First-principles data

According to HSE06, Bi3O3(AsO4) [R3m, no. 160] has a calculated E_g (direct) of 3.40 eV, a calculated band-gap energy (incl. SOC) of 3.06 eV and a calculated min. direct gap (incl. SOC) of 3.19 eV.
At the r2SCAN level, the europium ruthenium phosphide EuRu2P2 [I4/mmm, no. 139] shows an interband imaginary permittivity ε″ at 0.5 eV of 32, an interband imaginary permittivity ε″ at 0.75 eV of 29, an interband imaginary permittivity ε″ at 1 eV of 17, an interband imaginary permittivity ε″ at 1.25 eV of 13, an interband imaginary permittivity ε″ at 1.5 eV of 18 and an interband imaginary permittivity ε″ at 2 eV of 13.
According to r2SCAN, BaSn2F11 [Cmmm] has a K_0 of 42 GPa.
At the r2SCAN+rVV10 level, cesium hydride [Pm-3m, no. 221] shows a stiffness coefficient c11 of 47.6 GPa, a stiffness coefficient c12 of -0.2 GPa and a stiffness coefficient c44 of 7.6 GPa.
At the r2SCAN level, La3NiGeS7 [P1, no. 1] shows a calculated E_g (direct) of 0.36 eV.
According to r2SCAN, Hf3Zn [Pm-3m] has a L* (CIELAB colour) of 83, an a* of -1, a CIE 1976 b* coordinate of 7 and a C* of 7.
At the r2SCAN level, Ca2Ni2Ge2N [C2/m, no. 12] shows a stiffness coefficient c11 of 118 GPa, a stiffness coefficient c12 of 42.3 GPa, a stiffness coefficient c13 of 59.9 GPa, a stiffness coefficient c22 of 133 GPa, a stiffness coefficient c23 of 82.7 GPa and a stiffness coefficient c33 of 129 GPa.
At the r2SCAN level, the sodium mercury fluoride Na4HgF7 [Cm, no. 8] shows a saturation magnetisation μ_0M_s of 0.071 T and a spin polarisation at the Fermi level of -100 %.
According to r2SCAN, Na2AgYF6 [P21/c] has an electron effective mass m* of 0.66 m_e.
According to r2SCAN+rVV10, Sr2GaGeAs [P2_1/m, no. 11] has a mean atomic volume of 29.0 Å³ per atom.
According to r2SCAN+U+rVV10, the potassium silver manganese bromide K3AgMn2Br8 [P-3m1, no. 164] has a ⟨V_Bader⟩(K) of 24.7 Å³, a ⟨V_Bader⟩(Ag) of 19.2 Å³, a ⟨V_Bader⟩(Mn) of 14.8 Å³ and a ⟨V_Bader⟩(Br) of 42.6 Å³.
At the r2SCAN level, the copper indium titanium selenide CuInTiSe3 [P2_1/m, no. 11] shows a calculated E_g of 0.00 eV.
At the r2SCAN level, the Y-Au-Ga compound Y5AuGa2 [I4/mcm, no. 140] shows a L* (CIELAB colour) of 79, an a* of 2, a CIE 1976 b* coordinate of 18 and a C* of 18.
At the r2SCAN level, the La-Ru-Cu compound La3RuCu [P-1, no. 2] shows a ⟨V_Bader⟩(La) of 28.2 Å³, a ⟨V_Bader⟩(Ru) of 28.5 Å³ and a ⟨V_Bader⟩(Cu) of 24.5 Å³.
At the r2SCAN level, the Ta-W-Mn compound Ta2WMn [Fm-3m, no. 225] shows an interband imaginary permittivity ε″ at 0.5 eV of 50, an interband imaginary permittivity ε″ at 0.75 eV of 39, an interband imaginary permittivity ε″ at 1 eV of 34, an interband imaginary permittivity ε″ at 1.25 eV of 29, an interband imaginary permittivity ε″ at 1.5 eV of 27 and an interband imaginary permittivity ε″ at 2 eV of 23.
At the r2SCAN level, the Hf-Nb-Ni compound HfNbNi6 [P-6m2, no. 187] shows a N(E_F) with SOC of 0.52 per eV per atom and an atomization energy per atom with SOC of 5.35 eV atom⁻¹.